Computed values

Within rev-vdW-DF2, SiCl3I adsorbed on Si-terminated hexagonal MoSi2(10-11) (remark: this method missed its lab check on binding energies) is found to have a free energy of adsorption with harmonic vibrational contributions at 200 °C and 10 Pa of 0.74 eV, a free energy of adsorption with harmonic vibrational contributions at 300 °C and 10 Pa of 1.00 eV and a free energy of adsorption with harmonic vibrational contributions at 400 °C and 10 Pa of 1.25 eV.
AlH(CH3)Cl adsorbed on Al-terminated γ-TiAl(110) was studied in optB88-vdW//rev-vdW-DF2 (remark: the same calculation in rev-vdW-DF2 missed its lab check on binding energies), where its free energy of adsorption with harmonic vibrational contributions at 200 °C and 10 Pa equals -0.42 eV, its free energy of adsorption with harmonic vibrational contributions at 300 °C and 10 Pa equals -0.14 eV and its free energy of adsorption with harmonic vibrational contributions at 400 °C and 10 Pa equals 0.12 eV.
SiH3CH3 adsorbate on the silicon-terminated (111) face of TiSi2 in the C54 structure was studied in optB88-vdW//rev-vdW-DF2 (remark: the same calculation in rev-vdW-DF2 missed its lab check on binding energies), where its free energy of adsorption with harmonic vibrational contributions at 200 °C and 10 Pa equals 0.71 eV, its free energy of adsorption with harmonic vibrational contributions at 300 °C and 10 Pa equals 0.93 eV and its free energy of adsorption with harmonic vibrational contributions at 400 °C and 10 Pa equals 1.15 eV.
BH2OC(CH3)(CHC(CH3)(O)) adsorbed on the Mo(111) surface was studied in optB88-vdW//rev-vdW-DF2 (remark: the same calculation in rev-vdW-DF2 missed its lab check on binding energies), where its free energy of adsorption with harmonic vibrational contributions at 200 °C and 10 Pa equals -1.56 eV, its free energy of adsorption with harmonic vibrational contributions at 300 °C and 10 Pa equals -1.26 eV and its free energy of adsorption with harmonic vibrational contributions at 400 °C and 10 Pa equals -0.96 eV.
ZnF2 adsorbed on Ru(0001) was studied in r²SCAN+rVV10//rev-vdW-DF2 (remark: the same calculation in rev-vdW-DF2 missed its lab check on binding energies), where its free energy of adsorption with harmonic vibrational contributions at 200 °C and 10 Pa equals -1.14 eV, its free energy of adsorption with harmonic vibrational contributions at 300 °C and 10 Pa equals -0.91 eV and its free energy of adsorption with harmonic vibrational contributions at 400 °C and 10 Pa equals -0.68 eV.
Ir(111) with adsorbed AlH2F was studied in RPBE//rev-vdW-DF2 (remark: the same calculation in rev-vdW-DF2 missed its lab check on binding energies; a bond is so stretched that an adsorbate may be little more than its pieces), where its free energy of adsorption with harmonic vibrational contributions at 200 °C and 10 Pa equals -2.15 eV, its free energy of adsorption with harmonic vibrational contributions at 300 °C and 10 Pa equals -1.90 eV and its free energy of adsorption with harmonic vibrational contributions at 400 °C and 10 Pa equals -1.65 eV.
Within rev-vdW-DF2, Al(dmap)I2 adsorbed on Al-terminated θ-CuAl2(001) (dmap: 1-dimethylamino-2-propoxide) (remark: this method missed its lab check on binding energies; some starts fell apart, so it may be short-lived) is found to have a free energy of adsorption with harmonic vibrational contributions at 200 °C and 10 Pa of -0.70 eV, a free energy of adsorption with harmonic vibrational contributions at 300 °C and 10 Pa of -0.41 eV and a free energy of adsorption with harmonic vibrational contributions at 400 °C and 10 Pa of -0.12 eV.
Within optB88-vdW//rev-vdW-DF2, CO2 on the mixed nickel/silicon-terminated NiSi (111) surface (remark: the same calculation in rev-vdW-DF2 missed its lab check on binding energies) is found to have a free energy of adsorption with harmonic vibrational contributions at 200 °C and 10 Pa of 0.22 eV, a free energy of adsorption with harmonic vibrational contributions at 300 °C and 10 Pa of 0.46 eV and a free energy of adsorption with harmonic vibrational contributions at 400 °C and 10 Pa of 0.70 eV.
Within r²SCAN+rVV10//rev-vdW-DF2, BH2OC(CF3)(CHC(CF3)(O)) adsorbed on Rh(111) (remark: the same calculation in rev-vdW-DF2 missed its lab check on binding energies; a bond is so stretched that an adsorbate may be little more than its pieces; some starts fell apart, so it may be short-lived; the slab's lower magnetic state isn't used) is found to have a free energy of adsorption with harmonic vibrational contributions at 200 °C and 10 Pa of -1.85 eV, a free energy of adsorption with harmonic vibrational contributions at 300 °C and 10 Pa of -1.55 eV and a free energy of adsorption with harmonic vibrational contributions at 400 °C and 10 Pa of -1.26 eV.
Al(CH3)2F on Al-terminated Al3Ti(110) was studied in RPBE//rev-vdW-DF2 (remark: the same calculation in rev-vdW-DF2 missed its lab check on binding energies; some starts fell apart, so it may be short-lived), where its free energy of adsorption with harmonic vibrational contributions at 200 °C and 10 Pa equals 0.76 eV, its free energy of adsorption with harmonic vibrational contributions at 300 °C and 10 Pa equals 1.03 eV and its free energy of adsorption with harmonic vibrational contributions at 400 °C and 10 Pa equals 1.30 eV.
Within rev-vdW-DF2, CH3NCH2 adsorbed on Co(0001) (remark: this method missed its lab check on binding energies) is found to have a free energy of adsorption with harmonic vibrational contributions at 200 °C and 10 Pa of -0.18 eV, a free energy of adsorption with harmonic vibrational contributions at 300 °C and 10 Pa of 0.10 eV and a free energy of adsorption with harmonic vibrational contributions at 400 °C and 10 Pa of 0.37 eV.
SiH3I adsorbed on Ni-terminated δ-Ni2Si(100) (axes b < a < c) was studied in r²SCAN+rVV10//rev-vdW-DF2 (remark: the same calculation in rev-vdW-DF2 missed its lab check on binding energies), where its free energy of adsorption with harmonic vibrational contributions at 200 °C and 10 Pa equals -1.37 eV, its free energy of adsorption with harmonic vibrational contributions at 300 °C and 10 Pa equals -1.12 eV and its free energy of adsorption with harmonic vibrational contributions at 400 °C and 10 Pa equals -0.86 eV.